DFT results

When monoclinic C1 Hf1 N1 Zr1 [Pm, monoclinic] (ε = +2% along [010], all other strain components zero) is calculated with DFT (PBEsol), the D(E) averaged from about 0.4 eV below to about 0.4 eV above E_F is 0.243 states/eV per atom, the strain energy per atom is 7.081 meV atom⁻¹ and the σ_uniaxial (tensile > 0) is 9.597 GPa.

When trigonal ordered In2Se0.5S0.5 [P3m1, trigonal] is calculated with rev-vdW-DF2, the D(E) averaged from about 0.4 eV below to about 0.4 eV above E_F is 0.285 states/eV per atom.

We ran DFT (PBEsol) on CaHfAu10 [P6/mmm] (on the lattice of CaHfPd10) and found that its D(E) averaged from about 0.4 eV below to about 0.4 eV above E_F is 0.431 states/eV per atom.

We ran r2SCAN meta-GGA on hexagonal lutetium lanthanum ruthenium silicide LuLaRu6Si4 [P6/mmm, hexagonal] (remark: doubtful) and found that its D(E) averaged from about 0.4 eV below to about 0.4 eV above E_F is 0.765 states/eV per atom.